First-principles data

r2SCAN+rVV10 gives the reaction TiCl4 → TiCl3* + Cl* at a full inhibitor layer of butanethiol (bound by BuSH → C4H9S* + ½ H2; 5.7 per nm²), less one molecule per cell, on Ru(0001) (clean surface) (1.57 nm² periodic slab model) (remark: the inhibitors move aside, over an unknown barrier) a dTS(Ti–Cl), reacting atoms of 3.18 Å, a dTS(Ti–Ru), reacting atoms of 2.93 Å and a dTS(Cl–Ru), reacting atoms of 2.39 Å.